DFT results

ordered Sn0.125Ge0.875 (Pmm2), (001)-plane biaxial strain: +1.6% | PET-OMat-S (machine-learned potential) | strain energy: 4.546 meV/atom | mean in-plane stress σ∥ (positive = tensile): 1.777 GPa